Formula & Symmetry & Case & Method & Remark & Result \\
\hline
MnFe4Co4Ni & P4mm & - & DFT (PBEsol) & - & ΔE$_{f}$ 0.04 eV per atom \\
Ru$_{2}$CaBa$_{3}$S$_{9}$ & P$\bar{3}$m1, no. 164 & - & OFR2 & - & DOS near E$_{F}$ (about ±0.4 eV) 0.749 states/eV per atom \\
HfCr$_{3}$CN$_{3}$ & P4/mmm, no. 123 & - & HSE06 hybrid DFT & - & DOS near E$_{F}$ (about ±0.2 eV) 0.090 states/eV per atom; spin polarization ratio near the Fermi energy 7.84 %; Voigt–Reuss–Hill shear modulus 201.3 GPa; Young's modulus E in the Hill approximation 478.4 GPa; C11 592.8 GPa; C12 99.27 GPa \\
CuLu$_{3}$SiSe$_{7}$ & P6$_{3}$, no. 173 & in the La$_{3}$CuSiSe$_{7}$ lattice & r2SCAN meta-GGA & doubtful & conduction-band effective mass 0.44 mₑ \\